Simulation summary

| Compound | Space group | Case | Method | Remark | Spacing of the B-B neighbours stretched most by the load at 27.5% strain in tension [angstrom] | Spacing of the B-B neighbours stretched most by the load at 30% strain in tension [angstrom] | Spacing of the B-B neighbours stretched most by the load at 32.5% strain in tension [angstrom] |
|---|---|---|---|---|---|---|---|
| zirconium boride | #191 | AlB2-type structure, in tension along [2-1-10], other stresses relaxed | DFT-r2SCAN | past the first instability in r2SCAN | 2.256 | 2.291 | 2.326 |